DFT results

crystal	symmetry	theory	net magnetic moment μ [μ_B/atom]
Ba4CuO4	No. 36	DFT (r2SCAN)	0.00